First-principles data

Crystal & Symmetry & Functional & Result \\
\hline
Cd1 Mn1 O3 & Pnma, no. 62 & PBE & ΔE_f -1.37 eV atom⁻¹ \\
NaCa4SnSi2 & I4/mcm & r2SCAN & ρ 2.62 g/cm^3; energy relative to the most stable decomposition products 34 meV atom⁻¹; crystal binding energy relative to isolated atoms 3.31 eV atom⁻¹; total density of states (TDOS) at E_F 0.66 per eV per atom \\
I2 Mo3 Se2 & P1, no. 1 & r2SCAN & ρ 6.62 g/cm^3; energy relative to the most stable decomposition products 18 meV atom⁻¹; crystal binding energy relative to isolated atoms 4.00 eV atom⁻¹ \\
Ac1 Li1 S4 Si1 & P3_1, no. 144 & HSEsol & ΔE_f -1.57 eV atom⁻¹ \\